DFT results

r2SCAN+rVV10 run on Sc2O3 in non-crystalline form, one Kr atom, at one cell's bottleneck, in a ring of 4 Sc and 4 O atoms, centred 1.62 Å from the nearest atom of the undisturbed glass, closest contact Kr to O 2.41 Å (remark: not checked against measurements; a learned potential made the glass; bonds of the glass change; a lower path may be missing) finished: permeation activation energy E_P (maximum along the most favorable pathway through the glass, measured from the free gas) = 6.03 eV, activation energy for diffusion, from the most stable site to the top of the easiest path through the glass = 3.07 eV, zero-point energy (ZPE) correction to the energy barrier for permeation = 0.03 eV
r2SCAN+rVV10 run on HfAl2O5 in non-crystalline form, one N2 molecule, at one cell's bottleneck, in a ring of 3 Al, 2 Hf and 5 O atoms, centred 1.62 Å from the nearest atom of the undisturbed glass, closest contact N to O 2.20 Å (remark: not checked against measurements; a learned potential made the glass; bonds of the glass change; for the intact gas, which may also react with the glass) finished: permeation activation energy E_P (maximum along the most favorable pathway through the glass, measured from the free gas) = 4.44 eV, activation energy for diffusion, from the most stable site to the top of the easiest path through the glass = 3.63 eV, zero-point energy (ZPE) correction to the energy barrier for permeation = 0.07 eV
PBE0-D3(BJ) on r2SCAN+rVV10 geometries run on SnO2 in non-crystalline form, one Ar atom, at the migration bottleneck of one glass model, centred 1.53 Å from the nearest atom before gas insertion, tightest contact 2.51 Å from guest Ar to host O (remark: not checked against measurements; a learned potential made the glass; bonds of the glass change; what the saddle joins is unconfirmed; a lower path may be missing; the top is approximate, as no saddle converged) finished: permeation activation energy E_P (maximum along the most favorable pathway through the glass, measured from the free gas) = 5.42 eV, activation energy for diffusion, from the most stable site to the top of the easiest path through the glass = 3.22 eV
r2SCAN+rVV10 run on GeSe2 in non-crystalline form, one HCl molecule, at the migration bottleneck of one glass model, centred 2.19 Å from the nearest atom before gas insertion, tightest contact 2.04 Å from guest H to host Se (remark: not checked against measurements; a learned potential made the glass) finished: permeation activation energy E_P (maximum along the most favorable pathway through the glass, measured from the free gas) = 0.33 eV, activation energy for diffusion, from the most stable site to the top of the easiest path through the glass = 0.78 eV, zero-point energy (ZPE) correction to the energy barrier for permeation = 0.03 eV
rev-vdW-DF2 on r2SCAN+rVV10 geometries run on BSG oxide with a 4:15 B-to-Si atomic ratio (simulation cell Si30B8O72), one N2 molecule, at one cell's bottleneck, in a ring of 6 Si, 2 B and 8 O atoms, centred 1.99 Å from the nearest atom of the undisturbed glass, closest contact N to O 2.64 Å (remark: not checked against measurements; the glass is a bond-switching model) finished: permeation activation energy E_P (maximum along the most favorable pathway through the glass, measured from the free gas) = 0.76 eV, activation energy for diffusion, from the most stable site to the top of the easiest path through the glass = 1.04 eV
rev-vdW-DF2 on r2SCAN+rVV10 geometries run on SiOₓ glass (x = 1.75, simulated as Si40O70), one triplet O2 molecule, at one cell's bottleneck, in a ring of 7 Si and 6 O atoms, centred 2.16 Å from the nearest atom of the undisturbed glass, closest contact O to O 2.48 Å (remark: not checked against measurements; the glass is a bond-switching model; the search can miss sites where the gas takes an electron or reacts) finished: permeation activation energy E_P (maximum along the most favorable pathway through the glass, measured from the free gas) = 1.02 eV, activation energy for diffusion, from the most stable site to the top of the easiest path through the glass = 1.31 eV
rev-vdW-DF2 on r2SCAN+rVV10 geometries run on amorphous Zr2Al2O7, one triplet O2 molecule, at one cell's bottleneck, in a ring of 3 Al, 3 Zr and 6 O atoms, centred 0.66 Å from the nearest atom of the undisturbed glass, closest contact O to Zr 2.18 Å (remark: not checked against measurements; a learned potential made the glass; bonds of the glass change; the search can miss sites where the gas takes an electron or reacts; for the intact gas, which may also react with the glass) finished: permeation activation energy E_P (maximum along the most favorable pathway through the glass, measured from the free gas) = 3.13 eV, activation energy for diffusion, from the most stable site to the top of the easiest path through the glass = 2.25 eV
r2SCAN on r2SCAN+rVV10 geometries run on amorphous MgSiO3, one triplet O2 molecule, at one cell's bottleneck, in a ring of 3 Mg, 2 Si and 5 O atoms, centred 1.54 Å from the nearest atom of the undisturbed glass, closest contact O to Mg 1.97 Å (remark: not checked against measurements; a learned potential made the glass; bonds of the glass change; the search can miss sites where the gas takes an electron or reacts; the gas is partly an ion, which semilocal DFT favours; a lower path may be missing) finished: permeation activation energy E_P (maximum along the most favorable pathway through the glass, measured from the free gas) = 3.24 eV, activation energy for diffusion, from the most stable site to the top of the easiest path through the glass = 2.96 eV